DFT results

CdZn$_2$Se$_3$ (No. 156), ordered, space group P3m1, 17% unlike pairs | Stillinger-Weber (force field) | energy per atom referenced to the P3m1-ordered phase with 33% unlike pairs 0.001 meV/atom
strontium hafnate (No. 127) | DFT (PBEsol) | energy relative to the Cmcm phase 9.78 meV/atom
ordered ZnS$_{0.5}$Se$_{0.5}$ (No. 156), +1.5% equibiaxial strain in (0001) | HSE06@PBE | calculated electronic band gap 2.54 eV
MoWS$_3$Se (No. 6) | r²SCAN+rVV10 | average volume per atom 18.7 A^3/atom
HfTi2SiO8 (Pmmm), at 2.5 GPa | B3LYP | calculated electronic band gap 3.15 eV
ordered Si$_{0.5}$Sn$_{0.5}$ (No. 156) | DFT (r2SCAN) | Debye temperature derived from elastic moduli 335.6 K
YAuO$_2$ (No. 194), +1.5% equibiaxial strain in (0001) | DFT (LDA) | average electronic part of the relative permittivity 5.437 | mean long-wavelength refractive index 2.332 | signed birefringence (n$_ε$ − n$_ω$) -0.073
AlGaAs2 (Pmn21) | DFT (PBE) | average volume per atom 24.1 A^3/atom